formula & system & method & remark & equilibrium coverage at 200 °C and 10 Pa O2 [per nm²] & equilibrium coverage at 300 °C and 10 Pa O2 [per nm²] & equilibrium coverage at 400 °C and 10 Pa O2 [per nm²] \\
\hline
atomic oxygen overlayer on the iridium (100) surface & in-plane cell area 1.19 nm² & harmonic free energies on RPBE//rev-vdW-DF2 & rough, and ignores reactions & 13.4 & 13.4 & 7.6 \\